DFT results

LAK on r²SCAN geometries run on amorphous Ga2O3, Ga atom (bonded to 5 O; 2.44 Å from the defect) at interstitial H (charge -1; as H on metal; nearest metals Ga at 1.6 Å, Ga at 2.4 Å, Ga at 2.6 Å, Ga at 2.9 Å and Ga at 2.9 Å) (remark: such values missed their lab check; a learned potential made the glass; the structure isn't a minimum in HSE06; usually not the lowest form at this charge) finished: quadrupole coupling C_Q of ⁷¹Ga = 19.2 MHz